Computed values

Calculations on NiRu2Cu5 (space group Pmmm) with r²SCAN yield a mean atomic volume of 12.1 Å³/atom. Calculations on monoclinic Cu2AlGaTe4 (space group Pc, no. 7) with GAM yield a mean atomic volume of 29.9 Å³/atom. Calculations on orthorhombic Ca2Al2O5 (space group Ima2, no. 46) with r²SCAN yield a me* of 0.49 mₑ. Calculations on trigonal RbAgSiBr6 (space group P312, no. 149) with r²SCAN (remark: without LO-TO splitting) yield a maximum zone-center phonon frequency (no LO-TO splitting) of 325 cm-1. With AK13, we obtain for tetragonal Pb5S2SeTe2 (space group I4mm, no. 107) (+3% biaxial strain in the (110) plane) a me* of 0.48 mₑ. Calculations on YbCo2Ga2 (space group I4/mmm) with mBEEF (remark: 4f levels left out) yield a computed bandgap energy of 0.00 eV. Calculations on orthorhombic Na3NpO4 (space group Fmmm, no. 69) with GGA-PBEsol yield a θD^el of 391.6 K. Calculations on Ba2ZrNbO6 (space group P4/mmm) with r²SCAN yield a ΔHf of -3.39 eV per atom. Calculations on rhombohedral La2NiCdO6 (space group R-3, no. 148) (on the lattice of La2NiZnO6) with DFT-LDA (remark: doubtful) yield a harmonic mean of the directional hole effective masses of 3.111 mₑ. With DD-RSH-CAM, we obtain for tetragonal ZnS (space group I4/m, no. 87) a computed bandgap energy of 4.11 eV. When ZnS (sphalerite, F-43m) is measured, the band gap is 3.54 eV (298 K). Calculations on rhombohedral Ba6Ni5O15 (space group R32, no. 155) (at 9 GPa) with HSE yield a computed bandgap energy of 2.39 eV. Calculations on trigonal NbPt4S4Se6 (space group P3m1, no. 156) with DFT-LDA (remark: doubtful: it includes the strain energy of another functional's geometry) yield a ΔHf of -0.55 eV per atom.